Simulation summary

1. TiZr2S6 [C2/m, No. 12]: PET-OMat-S (machine-learned potential) (remark: doubtful: it includes the strain energy of another functional's geometry) ΔH_f -1.44 eV atom⁻¹
2. AlScYN3 [P21, No. 4]: SevenNet-l3i5 (machine-learned potential) ΔH_f -1.55 eV atom⁻¹
3. Pb3Ge5 [Cm, No. 8]: RPBE (remark: doubtful: it includes the strain energy of another functional's geometry) ΔH_f 0.21 eV atom⁻¹
4. Hf3Ti2N5 [I4/mmm]: PET-OMat-S (machine-learned potential) ΔH_f -1.79 eV atom⁻¹
5. NbTaLi2Se6 [R3, No. 146]: TPSS (remark: doubtful: it includes the strain energy of another functional's geometry) ΔH_f -0.80 eV atom⁻¹
6. AlCsOS [Pmm2, No. 25]: MACE-MPA-0 (machine-learned potential) ΔH_f -1.55 eV atom⁻¹
7. Hg4TeO7 [F-43m, No. 216]: SevenNet-l3i5 (machine-learned potential) ΔH_f -0.28 eV atom⁻¹
8. Ga5CdP4 [R3m, No. 160]: RPBE ΔH_f -0.25 eV atom⁻¹
9. GaPtFe6 [P4/mmm, No. 123]: PBE+rVV10L (remark: doubtful: it includes the strain energy of another functional's geometry) ΔH_f -0.09 eV atom⁻¹
10. AlGa2P2Sb [P3m1, No. 156]: PBE ΔH_f -0.31 eV atom⁻¹
11. ordered Sn0.125Ge0.875 [P3m1, No. 156]: MACE-MPA-0 (machine-learned potential) ΔH_f 0.03 eV atom⁻¹
12. MgP2TiSe6 [C2, No. 5]: LDA (remark: not the ground state; doubtful: it includes the strain energy of another functional's geometry) ΔH_f -0.54 eV atom⁻¹
13. Tl2Ga2SeTe3 [Pma2]: PET-OMAD-S (machine-learned potential) ΔH_f -0.37 eV atom⁻¹
14. CuFeB8 [C2/m, No. 12]: PBEsol ΔH_f 0.19 eV atom⁻¹
15. B2 MgAu [Pm-3m]: PBE ΔH_f -0.62 eV atom⁻¹
16. MoTiHf2Si4 [Pmmm, No. 47]: r2SCAN ΔH_f -0.34 eV atom⁻¹
17. Pb3HgTe4 [R3m]: PBE ΔH_f -0.22 eV atom⁻¹
18. AlSn [R-3m]: PBE+D3(BJ) ΔH_f 0.18 eV atom⁻¹
19. TiCaCl5 [C2/c, No. 15]: PBE (remark: doubtful: it includes the strain energy of another functional's geometry) ΔH_f -1.89 eV atom⁻¹
20. wurtzite Si0.5Ge0.5: optB88-vdW ΔH_f 0.05 eV atom⁻¹
21. Pt2PdNiGe4 [Pm]: WC ΔH_f -0.42 eV atom⁻¹
22. SnMgS3 [R3m, No. 160]: rev-vdW-DF2 ΔH_f -0.77 eV atom⁻¹
23. Sn6O [P-31m, No. 162]: revTPSS (remark: doubtful: it includes the strain energy of another functional's geometry) ΔH_f -0.26 eV atom⁻¹
24. orthorhombic iron ditelluride: SCAN (remark: doubtful: it includes the strain energy of another functional's geometry) ΔH_f -0.17 eV atom⁻¹ [expt.: formation enthalpy = -17.2 kcal/mol (298 K)]
25. SbTaCl8 [P2, No. 3]: PBE+D3(BJ) ΔH_f -1.26 eV atom⁻¹
26. AlPtCoTi [Pmmm, No. 47]: LAK (remark: doubtful: it includes the strain energy of another functional's geometry) ΔH_f -0.73 eV atom⁻¹
27. WSTe [P63mc, No. 186]: LDA ΔH_f -0.53 eV atom⁻¹
28. Ta3WSeTe7 [Pm, No. 6]: LDA (remark: doubtful: it includes the strain energy of another functional's geometry) ΔH_f -0.31 eV atom⁻¹
29. scandium orthotantalate [Pnc2, No. 30]: r2SCAN+rVV10 ΔH_f -3.52 eV atom⁻¹
30. Co5Ru3 [Pmm2, No. 25]: MACE-MPA-0 (machine-learned potential) ΔH_f 0.16 eV atom⁻¹
31. WZrYbO6 [P4mm, No. 99]: r2SCAN (remark: doubtful: it includes the strain energy of another functional's geometry) ΔH_f -3.04 eV atom⁻¹
32. FeTm3P3 [C2/m, No. 12]: PBE ΔH_f -1.17 eV atom⁻¹